DFT-PBEsol gives RuZr5Sb2 [I4/mcm] a magnetic moment of 0.0 μB/atom.